DFT results

Within r2SCAN, hexagonal close-packed Zn is found to have a frequency of the lowest Γ-point optical mode (negative values denote imaginary frequencies) of 78.83 cm^-1.

Within PBE, MgZnSe₂ (P4/mmm) is found to have a frequency of the lowest Γ-point optical mode (negative values denote imaginary frequencies) of -33.44 cm^-1.

Mn₃Co₄ (R-3m) was studied in MEAM (force field), where its frequency of the lowest Γ-point optical mode (negative values denote imaginary frequencies) equals 55.53 cm^-1.

PbHgSe₂ (R3m) was studied in PBE+D3(BJ), where its frequency of the lowest Γ-point optical mode (negative values denote imaginary frequencies) equals 17.05 cm^-1.

Within r2SCAN, Sn2CSi (P21/m) is found to have a frequency of the lowest Γ-point optical mode (negative values denote imaginary frequencies) of 63.57 cm^-1.

Li₂MgZrO₄ (I-4m2) (+0.8% axial strain in the [001] direction) was studied in r2SCAN, where its frequency of the lowest Γ-point optical mode (negative values denote imaginary frequencies) equals -97.75 cm^-1, its mean high-frequency relative permittivity equals 3.709, its isotropically averaged refractive index n(λ → ∞) equals 1.926 and its optical anisotropy Δn (n_e − n_o) equals 0.034.

Within PET-OMAD-S+D3(BJ) (machine-learned potential), InGaN2 (P3m1) (+2.4% uniaxial strain along [0001]) is found to have a frequency of the lowest Γ-point optical mode (negative values denote imaginary frequencies) of 100.5 cm^-1.

Within PBE, Li₃La (Fm-3m) is found to have a frequency of the lowest Γ-point optical mode (negative values denote imaginary frequencies) of 185.1 cm^-1.

Within rigid-ion Morse (force field), hexagonal delafossite ScCuO₂ ((10-10) biaxial strain, ε = -2.4%) is found to have a frequency of the lowest Γ-point optical mode (negative values denote imaginary frequencies) of -43.05 cm^-1.

AuAgI₂ (R3m) was studied in PET-OMat-S (machine-learned potential), where its frequency of the lowest Γ-point optical mode (negative values denote imaginary frequencies) equals 14.40 cm^-1.

Within PET-OMat-S (machine-learned potential), Sc₄Os₂InAl (Pmmm) is found to have a frequency of the lowest Γ-point optical mode (negative values denote imaginary frequencies) of 61.66 cm^-1.

PdRuCo₄Pt₂ (P2/m) was studied in MACE-MPA-0 (machine-learned potential), where its frequency of the lowest Γ-point optical mode (negative values denote imaginary frequencies) equals 47.15 cm^-1.

Within PBEsol, Na₄Br₃Cl (Pm-3m) (external pressure of 2 GPa) is found to have a frequency of the lowest Γ-point optical mode (negative values denote imaginary frequencies) of 52.46 cm^-1, a mean high-frequency relative permittivity of 2.924, an isotropically averaged refractive index n(λ → ∞) of 1.710 and an optical anisotropy Δn (n_e − n_o) of 0.000.

GeCS₄ (I-4) was studied in PBEsol, where its frequency of the lowest Γ-point optical mode (negative values denote imaginary frequencies) equals 112.3 cm^-1, its mean high-frequency relative permittivity equals 7.255, its isotropically averaged refractive index n(λ → ∞) equals 2.693 and its optical anisotropy Δn (n_e − n_o) equals 0.045.

Within PET-MAD-S 1.6 (machine-learned potential), WMo₂ (P-3m1) ((0001) biaxial strain, ε = +0.5%) is found to have a frequency of the lowest Γ-point optical mode (negative values denote imaginary frequencies) of 157.8 cm^-1.

ZnCdGaAl3O8 (R3m) (+1.5% biaxial strain in the (0001) plane) was studied in r2SCAN, where its frequency of the lowest Γ-point optical mode (negative values denote imaginary frequencies) equals 149.1 cm^-1.